WSnS4 [C2/m], two-dimensional (2D) nanosheet, thickness 1 layer by LDA → DOS near E_F (about ±0.2 eV) 0.371 states/eV per atom
Sc2Cu2In (100) [P4/mbm], t_film = 7.1 Å by SCAN+rVV10 (remark: doubtful) → DOS near E_F (about ±0.2 eV) 0.911 states/eV per atom
Mg2Pd4AuBi (11-20) [R-3m], t_film = 4.5 Å by AM05 → DOS near E_F (about ±0.2 eV) 0.542 states/eV per atom
ScInTe2 [R-3m] by HSE06 → DOS near E_F (about ±0.2 eV) 0.153 states/eV per atom, average Fermi velocity 3.119 10⁵ m/s
Ca2MgIn6 [P-3m1] by r2SCAN+SOC (remark: doubtful) → DOS near E_F (about ±0.2 eV) 0.364 states/eV per atom
RhSn4 (001) [I4_1/acd], t_film = 11.6 Å by HSE06 → DOS near E_F (about ±0.2 eV) 0.370 states/eV per atom
EuHgPb [P6_3mc] by HSE06 (remark: doubtful) → DOS near E_F (about ±0.2 eV) 0.109 states/eV per atom
Y3NiGa3Si2 [P-62m], (10-10) surface, 5.9 Å film by MS-B86bl → DOS near E_F (about ±0.2 eV) 0.315 states/eV per atom